formula & space group & case & method & remark & electron affinity χ [eV] & experimental value \\
\hline
LaAlWO6 & P312 & (11-20) surface, 5.1 Å film & DFT-HSE06 & - & 3.91 & - \\
RbLiCl2 & P4/nmm & (100) surface, 7.1 Å film & WC & - & 1.57 & - \\
CdTlSb & No. 62 & (010) face, 7.4 Å slab & DFT-HSE06 & - & 3.85 & - \\
HRhS₂ & - & sheet & DFT-PBEsol & - & 4.78 & - \\
Al₂Sr₃Ge₄ & No. 12 & (110) face, 7.9 Å slab & HSE12 & - & 2.84 & - \\
GaAgP₂Se₆ & No. 163 & sheet, 1-layer slab & rev-vdW-DF2 & - & 4.68 & - \\
Ga₄NP₂Sb & No. 156 & (112̄0) face, 9.5 Å slab & DFT-HSE06 & - & 3.61 & - \\
ordered ScSBr₀.₅I₀.₅ & - & sheet & r2SCAN+D3(BJ) & doubtful & 4.33 & - \\
Ca₂PF & No. 59 & (010) face, 8.5 Å slab & WC & - & 1.73 & - \\
CsNa2H2F & Immm & (010) surface, 11.5 Å film & MS1 & - & 0.59 & - \\
Ag2TlAsS4 & I222 & (010) surface, 6.8 Å film & DFT-HSE06 & - & 3.35 & - \\
KAs & No. 19 & (001) face, 11.5 Å slab & WC & - & 0.55 & - \\
FeCaO₂Cl & No. 12 & (100) face, 9.4 Å slab & DFT-r2SCAN & not the ground state & 5.08 & - \\
Bi₂Sb₃GaTe₉ & No. 8 & sheet, 2-layer-thick film & rVV10 & doubtful & 5.02 & - \\
IrNaRb₂Cl₆ & No. 164 & (112̄0) face, 10.5 Å slab & BLYP & - & 3.22 & - \\
Pb2FeTaO6 & I4/m & (100) surface, 5.6 Å film & rMS-RPBEl & not the ground state & 2.80 & - \\
VBaS₃ & No. 36 & (010) face, 11.4 Å slab & DFT-r2SCAN & doubtful: this method may have relaxed the cell to another structure than the given one & 3.25 & - \\
Bi₂STeI₂ & - & I-site Br (site 2 of 2) in a sheet, substitution level 1/12 & MGGAC & doubtful & 4.60 & - \\
AuLa₃S₆ & No. 2 & (110) face, 7.1 Å slab & DFT-r2SCAN & - & 4.39 & - \\
PbSe & No. 194 & (112̄0) face, 8.4 Å slab & DFT-HSE06 & - & 3.56 & PbSe (Fm-3m): electron affinity = 4.2 eV \\
Al₂BaTe₄ & No. 125 & (100) face, 16.9 Å slab & BLYP+D3 & - & 3.06 & - \\
SnGe₂ & No. 74 & (001) face, 12.0 Å layer with hydrogen surface passivation & HSEsol & doubtful: this k-mesh is coarse for a metal & 3.86 & - \\
ordered GaP₀.₈Sb₀.₂ & No. 8 & (010) face, 5.9 Å slab & HSE12 & - & 4.59 & - \\
PbFI & P4/nmm & sheet, 2 layers & MS-PBEl & - & 4.11 & - \\
PtHf₃S₈ & No. 10 & sheet, 1-layer slab & HSE06+D3(BJ) & - & 4.78 & - \\
WLa₂O₆ & No. 31 & (100) face, 11.0 Å slab & DFT-PBEsol & - & 4.22 & - \\
trigonal BiF₃ & - & (0001) face, 3.6 Å slab & PBEsol+D3 & - & 4.57 & - \\
Sr₄O₃F₂ & No. 12 & (010) face, 7.2 Å slab & DFT-HSE06 & - & 1.22 & - \\
SrTl2O2 & R-3m & sheet, 1 layer & vdW-DF3-opt2 & - & 3.09 & - \\
Cr₂O₃ & No. 71 & (010) face, 5.8 Å slab & PBEsol+U & not the ground state & 4.33 & Cr2O3 (R-3c): electron affinity = 3.93 eV \\
ordered Mg₀.₅Cd₀.₅S₀.₅Se₀.₅ & No. 31 & (100) face, 6.2 Å slab & DFT-r2SCAN & - & 3.42 & - \\
ZrP2O6F2 & P-3m1 & sheet, 1 layer & DFT-PBEsol & - & 3.65 & - \\